Relaxed structures from a DFT study of O on C's site at the perfect 60° dislocation in C (Fd-3m)

They can include metastable forms and reference structures, such as a clean host or a free molecule. Learned potentials proposed many of the starting structures, and made any amorphous part.

The defect in the dipole's cell (C575O, charge +1, net moment 1 μB), relaxed in r2SCAN:
576
Lattice="12.0139 -12.4428 -0.6618 14.2418 12.4428 0.4701 0 0 10.0687" pbc="T T T"
C 15.69 -0.227 -0.062
C 17.061 0.353 -0.079
C 12.98 -10.642 0.025
C 14.509 -10.135 0.043
C 10.178 -2.404 0.028
C 14.498 -2.337 0.018
C 11.555 -1.851 -0.011
C 15.928 -1.781 0.022
C 10.149 -10.099 0.057
C 10.251 -8.56 0.097
C 14.615 -8.582 0.075
C 16.134 -8.087 0.107
C 11.711 -8.049 0.081
C 11.745 -6.505 0.09
C 16.152 -6.501 0.113
C 8.885 -6.012 0.147
C 13.198 -5.983 0.081
C 8.872 -4.51 0.13
C 13.164 -4.429 0.063
C 17.616 -4.355 0.134
C 10.269 -3.951 0.08
C 14.606 -3.896 0.062
C 7.422 -2.124 0.141
C 7.451 -6.497 0.22
C 17.644 -5.97 0.152
C 19.117 -3.778 0.18
C 19.064 -2.142 0.168
C 7.206 -0.684 0.197
C 6.018 -4.049 0.325
C 20.793 -1.673 0.321
C 4.585 -4.478 0.392
C 6.042 -2.592 0.358
C 25.503 -0.262 0.433
C 21.11 -0.139 0.404
C 22.699 0.323 0.439
C 3.331 -1.87 0.522
C 22.924 1.862 0.544
C 3.571 -0.317 0.631
C 0.763 0.254 0.638
C 5.082 0.116 0.695
C 20.227 2.557 0.711
C 20.244 4.021 0.737
C 21.675 4.458 0.671
C 5.44 1.658 0.754
C 18.809 6.477 0.84
C 18.877 2.04 0.907
C 7.201 2.148 0.904
C 7.139 3.775 0.883
C 8.642 4.354 0.93
C 17.393 4.481 0.922
C 8.614 5.966 0.913
C 17.378 5.989 0.909
C 10.333 1.78 1.043
C 11.76 2.333 1.044
C 16.083 2.391 1.03
C 11.653 3.891 1.001
C 15.992 3.935 0.978
C 13.094 4.422 0.999
C 13.062 5.976 0.983
C 10.106 6.497 0.953
C 14.515 6.496 0.972
C 14.551 8.04 0.984
C 10.125 8.081 0.961
C 16.01 8.55 0.966
C 11.645 8.576 0.993
C 11.752 10.128 1.027
C 16.114 10.092 1.007
C 13.283 10.634 1.044
C 9.233 -0.342 1.145
C 10.586 0.221 1.13
C 14.704 1.841 1.07
C 13.519 -0.264 1.177
C 17.902 -0.143 1.248
C 14.913 0.283 1.163
C 19.106 0.636 1.234
C 10.812 -10.628 1.295
C 12.303 -10.116 1.295
C 12.412 -8.569 1.328
C 13.9 -8.057 1.334
C 13.93 -6.5 1.342
C 10.999 -4.453 1.339
C 15.371 -4.407 1.34
C 12.417 -3.917 1.314
C 12.312 -2.363 1.267
C 16.739 -2.285 1.323
C 9.447 -1.921 1.284
C 13.718 -1.823 1.252
C 9.563 -8.035 1.378
C 9.594 -6.516 1.39
C 18.393 -6.502 1.438
C 11.026 -5.993 1.356
C 15.406 -5.98 1.357
C 8.167 -4.053 1.417
C 16.839 -3.855 1.363
C 8.13 -2.586 1.358
C 18.222 -1.68 1.357
C 6.732 -6.008 1.52
C 6.737 -4.532 1.532
C 19.876 -4.316 1.476
C 21.407 -3.822 1.548
C 21.486 -2.249 1.586
C 23.085 -1.775 1.63
C 3.892 -3.946 1.688
C 3.96 -2.429 1.738
C 5.364 -2.015 1.701
C 23.323 -0.234 1.688
C 24.847 0.269 1.703
C 20.529 0.52 1.685
C 22.289 2.414 1.847
C 7.131 -0.625 1.897
C 5.663 -0.5 1.934
C 1.421 -0.276 1.887
C 2.944 0.224 1.911
C 20.872 2.001 1.891
C 22.365 3.932 1.892
C 3.177 1.767 1.961
C 4.772 2.238 2.01
C 4.852 3.814 2.04
C 19.527 4.503 2.05
C 6.382 4.31 2.109
C 19.528 5.984 2.06
C 7.864 6.497 2.146
C 8.036 1.68 2.226
C 18.164 2.484 2.229
C 9.419 3.851 2.219
C 18.114 3.994 2.168
C 10.887 4.402 2.241
C 15.258 4.443 2.237
C 10.853 5.975 2.225
C 15.233 5.982 2.221
C 12.329 6.493 2.239
C 16.665 6.504 2.184
C 12.361 8.049 2.249
C 16.697 8.022 2.2
C 8.34 0.148 2.302
C 12.537 1.816 2.327
C 16.83 1.889 2.299
C 9.518 2.282 2.259
C 13.942 2.354 2.31
C 13.84 3.909 2.264
C 13.849 8.56 2.254
C 13.961 10.108 2.289
C 15.452 10.619 2.29
C 11.348 -0.29 2.422
C 12.737 0.255 2.407
C 12.979 -10.642 2.542
C 10.18 -2.405 2.55
C 14.497 -2.339 2.536
C 11.556 -1.852 2.511
C 15.929 -1.788 2.541
C 15.706 -0.233 2.465
C 17.091 0.34 2.458
C 10.15 -10.102 2.575
C 14.506 -10.134 2.56
C 10.252 -8.56 2.614
C 14.614 -8.582 2.592
C 16.134 -8.086 2.624
C 11.711 -8.049 2.598
C 11.746 -6.506 2.607
C 16.151 -6.503 2.63
C 13.197 -5.984 2.597
C 13.164 -4.43 2.58
C 10.27 -3.952 2.602
C 14.605 -3.898 2.579
C 7.385 -2.045 2.57
C 7.451 -6.499 2.74
C 8.887 -6.016 2.673
C 17.643 -5.972 2.67
C 8.874 -4.517 2.658
C 17.615 -4.361 2.653
C 19.117 -3.782 2.7
C 19.057 -2.157 2.685
C 6.021 -4.028 2.837
C 20.802 -1.669 2.839
C 4.587 -4.467 2.906
C 6.04 -2.554 2.86
C 25.504 -0.263 2.949
C 21.123 -0.127 2.91
C 3.338 -1.87 3.045
C 22.679 0.312 2.954
C 22.932 1.861 3.062
C 3.596 -0.323 3.164
C 5.183 0.117 3.232
C 0.759 0.254 3.153
C 20.222 2.546 3.241
C 21.675 4.456 3.19
C 5.473 1.66 3.277
C 20.24 4.018 3.26
C 7.197 2.142 3.422
C 7.142 3.774 3.403
C 8.642 4.354 3.448
C 17.385 4.504 3.431
C 8.615 5.966 3.431
C 17.374 6.003 3.419
C 18.81 6.487 3.354
C 18.875 2.031 3.521
C 16.075 2.395 3.541
C 11.65 3.89 3.517
C 15.988 3.942 3.49
C 13.092 4.422 3.515
C 13.061 5.976 3.5
C 10.107 6.496 3.471
C 14.514 6.497 3.489
C 14.551 8.041 3.501
C 10.126 8.079 3.479
C 16.011 8.55 3.483
C 11.646 8.575 3.509
C 11.756 10.126 3.544
C 16.116 10.092 3.528
C 10.539 0.22 3.635
C 10.322 1.776 3.557
C 14.698 1.843 3.582
C 11.755 2.329 3.56
C 13.284 10.633 3.56
C 9.145 -0.362 3.653
C 13.513 -0.263 3.688
C 14.9 0.281 3.673
C 10.814 -10.629 3.813
C 12.303 -10.117 3.813
C 12.413 -8.569 3.846
C 12.417 -3.919 3.831
C 12.313 -2.364 3.784
C 16.733 -2.292 3.84
C 9.428 -1.907 3.792
C 13.716 -1.825 3.767
C 17.91 -0.161 3.8
C 13.9 -8.057 3.851
C 9.567 -8.035 3.896
C 9.598 -6.519 3.908
C 13.929 -6.501 3.859
C 11.028 -5.993 3.874
C 15.405 -5.982 3.874
C 11.001 -4.455 3.856
C 15.369 -4.41 3.858
C 8.148 -4.014 3.919
C 16.836 -3.859 3.881
C 8.094 -2.501 3.86
C 18.215 -1.692 3.876
C 18.393 -6.502 3.955
C 6.733 -5.999 4.033
C 6.734 -4.52 4.044
C 19.877 -4.317 3.994
C 21.41 -3.823 4.065
C 21.495 -2.25 4.1
C 23.091 -1.776 4.146
C 3.9 -3.942 4.207
C 5.408 -2.007 4.227
C 23.332 -0.234 4.2
C 24.848 0.266 4.22
C 20.607 0.491 4.183
C 19.129 0.61 4.197
C 3.981 -2.421 4.261
C 1.417 -0.276 4.398
C 2.934 0.224 4.42
C 20.899 2.006 4.4
C 22.304 2.419 4.363
C 22.371 3.935 4.409
C 5.759 -0.533 4.513
C 3.174 1.767 4.473
C 4.773 2.241 4.523
C 4.851 3.816 4.556
C 6.382 4.312 4.626
C 19.522 4.521 4.561
C 19.528 5.996 4.574
C 18.126 2.576 4.724
C 9.417 3.848 4.737
C 18.091 4.043 4.671
C 10.852 5.974 4.743
C 15.232 5.985 4.739
C 7.865 6.497 4.664
C 16.665 6.507 4.703
C 16.7 8.026 4.719
C 8.036 1.658 4.755
C 12.534 1.817 4.842
C 16.807 1.913 4.806
C 9.516 2.274 4.777
C 13.938 2.356 4.825
C 13.838 3.911 4.78
C 10.886 4.4 4.758
C 15.256 4.446 4.753
C 12.329 6.493 4.757
C 12.361 8.049 4.767
C 13.849 8.56 4.772
C 13.96 10.108 4.806
C 15.449 10.619 4.806
C 11.343 -0.29 4.932
C 8.393 0.106 4.89
C 12.733 0.256 4.914
C 17.017 0.334 4.95
C 11.553 -1.851 5.023
C 15.663 -0.23 4.964
C 12.981 -10.643 5.06
C 10.151 -10.102 5.094
C 14.509 -10.136 5.078
C 10.253 -8.56 5.132
C 14.615 -8.583 5.11
C 16.134 -8.087 5.142
C 11.711 -8.049 5.116
C 11.745 -6.506 5.125
C 16.152 -6.503 5.148
C 13.197 -5.985 5.115
C 13.163 -4.431 5.098
C 10.269 -3.95 5.114
C 14.603 -3.899 5.097
C 10.177 -2.404 5.062
C 14.492 -2.341 5.053
C 15.918 -1.787 5.053
C 8.886 -6.01 5.181
C 17.643 -5.972 5.188
C 8.873 -4.509 5.165
C 17.614 -4.36 5.17
C 19.117 -3.78 5.218
C 19.052 -2.156 5.196
C 7.422 -2.123 5.175
C 7.205 -0.683 5.231
C 7.453 -6.492 5.253
C 4.585 -4.474 5.427
C 6.018 -4.046 5.359
C 6.042 -2.59 5.393
C 20.824 -1.665 5.352
C 21.185 -0.125 5.417
C 25.504 -0.263 5.468
C 22.696 0.309 5.475
C 3.331 -1.87 5.556
C 22.935 1.86 5.579
C 3.571 -0.317 5.666
C 5.082 0.116 5.729
C 0.763 0.253 5.673
C 20.219 2.582 5.731
C 21.676 4.466 5.702
C 5.44 1.658 5.789
C 20.243 4.038 5.767
C 19.049 0.674 5.895
C 7.201 2.148 5.939
C 18.836 2.117 5.934
C 7.14 3.775 5.918
C 8.615 5.966 5.948
C 17.372 6.004 5.945
C 18.807 6.483 5.874
C 11.652 3.892 6.035
C 15.983 3.945 6.01
C 8.642 4.354 5.965
C 13.093 4.424 6.033
C 17.381 4.507 5.954
C 13.062 5.977 6.018
C 10.107 6.496 5.989
C 14.514 6.498 6.007
C 14.55 8.041 6.018
C 10.126 8.08 5.996
C 11.646 8.575 6.028
C 16.01 8.55 6.001
C 16.113 10.092 6.041
C 10.332 1.78 6.077
C 14.691 1.845 6.1
C 11.758 2.334 6.078
C 16.066 2.4 6.056
C 11.756 10.126 6.063
C 13.284 10.633 6.079
C 9.233 -0.342 6.179
C 13.506 -0.263 6.21
C 17.854 -0.112 6.235
C 10.585 0.222 6.165
C 14.892 0.284 6.189
C 10.815 -10.628 6.33
C 12.304 -10.116 6.33
C 12.415 -3.918 6.348
C 12.31 -2.363 6.301
C 9.447 -1.921 6.318
C 13.713 -1.824 6.285
C 12.413 -8.569 6.363
C 13.9 -8.056 6.369
C 9.562 -8.036 6.411
C 9.594 -6.516 6.424
C 13.93 -6.5 6.377
C 11.026 -5.993 6.39
C 15.406 -5.98 6.392
C 10.999 -4.454 6.373
C 15.37 -4.406 6.374
C 16.838 -3.852 6.397
C 8.13 -2.585 6.393
C 16.735 -2.28 6.354
C 18.216 -1.661 6.375
C 18.393 -6.502 6.473
C 19.876 -4.315 6.511
C 8.167 -4.052 6.451
C 6.732 -6.005 6.554
C 6.737 -4.53 6.567
C 21.408 -3.821 6.583
C 21.49 -2.247 6.617
C 20.509 0.524 6.623
C 3.892 -3.946 6.724
C 5.364 -2.015 6.736
C 23.087 -1.775 6.668
C 23.329 -0.234 6.721
C 24.848 0.268 6.742
C 3.96 -2.428 6.774
C 7.131 -0.625 6.932
C 1.421 -0.276 6.922
C 2.944 0.224 6.946
C 20.856 1.995 6.896
C 22.283 2.412 6.87
C 22.362 3.931 6.922
C 5.662 -0.499 6.969
C 3.177 1.767 6.996
C 4.772 2.238 7.044
C 4.852 3.814 7.075
C 6.382 4.31 7.144
C 19.524 4.512 7.079
C 19.527 5.989 7.095
C 18.143 2.519 7.22
C 18.103 4.019 7.193
C 7.864 6.497 7.181
C 16.663 6.507 7.223
C 16.696 8.024 7.238
C 8.34 0.148 7.337
C 8.037 1.68 7.261
C 16.809 1.91 7.319
C 9.518 2.282 7.294
C 13.938 2.357 7.345
C 9.419 3.851 7.254
C 13.838 3.911 7.299
C 10.887 4.402 7.276
C 15.255 4.446 7.272
C 10.853 5.975 7.261
C 15.232 5.984 7.258
C 12.329 6.493 7.275
C 12.361 8.049 7.285
C 13.85 8.56 7.29
C 13.961 10.107 7.325
C 15.452 10.619 7.326
C 12.735 0.256 7.442
C 17.055 0.36 7.447
C 12.535 1.817 7.363
C 11.555 -1.852 7.546
C 11.346 -0.289 7.458
C 15.682 -0.225 7.478
C 12.979 -10.642 7.577
C 10.149 -10.099 7.607
C 14.507 -10.134 7.595
C 10.251 -8.559 7.648
C 14.615 -8.582 7.627
C 11.711 -8.049 7.631
C 11.745 -6.505 7.641
C 13.197 -5.983 7.632
C 13.164 -4.429 7.615
C 10.269 -3.953 7.637
C 14.605 -3.895 7.614
C 10.18 -2.406 7.585
C 14.495 -2.336 7.569
C 7.385 -2.045 7.605
C 15.924 -1.779 7.568
C 16.134 -8.086 7.659
C 16.152 -6.501 7.664
C 8.885 -6.018 7.707
C 17.644 -5.969 7.705
C 8.873 -4.518 7.693
C 17.616 -4.354 7.686
C 19.115 -3.775 7.733
C 19.062 -2.134 7.708
C 7.448 -6.502 7.773
C 4.587 -4.468 7.942
C 6.021 -4.029 7.872
C 6.04 -2.554 7.895
C 20.785 -1.667 7.867
C 21.072 -0.128 7.92
C 25.504 -0.262 7.985
C 22.683 0.322 7.985
C 3.339 -1.871 8.08
C 22.924 1.863 8.089
C 3.597 -0.323 8.199
C 0.76 0.254 8.189
C 20.215 2.536 8.244
C 21.671 4.452 8.22
C 5.183 0.116 8.267
C 5.474 1.66 8.311
C 20.235 4.013 8.288
C 7.142 3.774 8.438
C 18.81 6.485 8.391
C 7.197 2.142 8.457
C 18.843 2.07 8.459
C 15.988 3.942 8.527
C 8.642 4.354 8.483
C 17.388 4.496 8.47
C 8.614 5.966 8.465
C 13.062 5.976 8.536
C 17.376 6 8.46
C 10.106 6.496 8.506
C 14.514 6.496 8.525
C 14.551 8.04 8.537
C 10.125 8.081 8.513
C 16.011 8.549 8.52
C 11.645 8.575 8.545
O 19.018 0.654 8.64
C 10.322 1.776 8.593
C 14.698 1.844 8.618
C 11.755 2.329 8.596
C 16.074 2.398 8.575
C 11.651 3.89 8.553
C 13.093 4.422 8.551
C 11.754 10.127 8.58
C 16.116 10.092 8.564
C 13.283 10.633 8.596
C 9.145 -0.363 8.688
C 13.518 -0.262 8.726
C 10.539 0.22 8.671
C 14.907 0.285 8.707
C 10.81 -10.627 8.846
C 12.303 -10.116 8.847
C 12.314 -2.363 8.819
C 9.427 -1.908 8.827
C 13.718 -1.823 8.803
C 17.825 -0.11 8.771
C 12.412 -8.568 8.88
C 13.901 -8.056 8.886
C 9.564 -8.037 8.929
C 9.595 -6.521 8.942
C 13.93 -6.498 8.894
C 11.027 -5.994 8.908
C 15.408 -5.978 8.909
C 11.001 -4.455 8.891
C 15.372 -4.402 8.891
C 12.418 -3.918 8.866
C 16.843 -3.846 8.913
C 8.094 -2.502 8.894
C 16.736 -2.269 8.871
C 18.233 -1.646 8.896
C 18.393 -6.501 8.989
C 19.876 -4.314 9.026
C 8.148 -4.016 8.954
C 6.732 -6.004 9.067
C 6.733 -4.523 9.079
C 21.406 -3.82 9.098
C 21.482 -2.244 9.133
C 3.9 -3.943 9.242
C 23.082 -1.774 9.181
C 23.32 -0.232 9.234
C 20.697 0.526 9.23
C 3.982 -2.422 9.295
C 5.408 -2.008 9.261
C 24.847 0.269 9.255
C 1.418 -0.275 9.433
C 20.868 1.992 9.433
C 22.297 2.42 9.388
C 22.364 3.932 9.441
C 5.759 -0.534 9.548
C 2.934 0.224 9.454
C 3.175 1.768 9.507
C 4.773 2.242 9.557
C 4.852 3.816 9.59
C 19.525 4.506 9.597
C 19.528 5.986 9.61
C 18.15 2.509 9.749
C 18.108 4.006 9.707
C 6.382 4.312 9.66
C 7.864 6.498 9.697
C 16.668 6.501 9.74
C 8.036 1.658 9.79
C 16.816 1.903 9.844
C 9.516 2.274 9.812
C 9.417 3.847 9.771
C 13.841 3.909 9.817
C 10.886 4.4 9.793
C 15.26 4.443 9.791
C 10.852 5.974 9.777
C 15.234 5.982 9.775
C 12.329 6.492 9.792
C 12.36 8.049 9.802
C 16.701 8.023 9.755
C 13.849 8.56 9.807
C 13.96 10.108 9.841
C 15.449 10.619 9.841
C 8.393 0.105 9.925
C 12.537 1.816 9.879
C 13.943 2.355 9.862
C 11.347 -0.291 9.967
C 12.738 0.256 9.951
